Simulation summary

r²SCAN predicts that AlW4Se8 [F-43m] has a Js of 0.043 T.

r²SCAN predicts that Fe5Pt6Zn [C2/m] has a Js of 1.26 T and a spin polarization P at the Fermi energy of -39 %.

r²SCAN predicts that V2Ni9Ga [P4/mmm] has a Js of 0.079 T and a spin polarization P at the Fermi energy of 80 %.

r²SCAN predicts that SrFeRuGe2 [I-4m2] has a Js of 0.30 T and a spin polarization P at the Fermi energy of -16 %.

r²SCAN gives PuTa3O10 [Fddd] a Js of 0.18 T.

r²SCAN predicts that Cu3MgCr8Se16 [R3m] has a Js of 0.44 T and a spin polarization P at the Fermi energy of 61 %.

r²SCAN+U gives 4H-BaCrO3 [P63/mmc] a Js of 0.36 T and a spin polarization P at the Fermi energy of 100 %.

r²SCAN+rVV10 gives C18H10Cl8CuF4N2S2 [P-1] a Js of 0.019 T.